The reaction Al* + N2H4(g) → Al(N2H4)* at a top Al atom (originally bonded to 3 F and 3 O) on fluorinated α-phase Al$_2$O$_3$(0001) with 10.2 F per square nanometre (rebuilt surface geometry, in-plane cell area 1.37 nm²) was studied in r2SCAN+rVV10 (remark: not checked against measurements; the surface has many rebuilt forms, and lower ones may exist), where its reaction energy of ligand uptake equals -2.72 eV.

Within ωB97M-V//r2SCAN+rVV10, the reaction Zr(OiPr)2* + iPrOH(g) → Zr(OiPr)3* + H* (on O) at a top Zr atom (originally bonded to 6 O) on bare monoclinic ZrO2(-111) (1.33 nm² cell) (remark: not checked against measurements; a state may be metastable; crowded by its periodic images) is found to have a reaction energy of ligand uptake of -0.62 eV.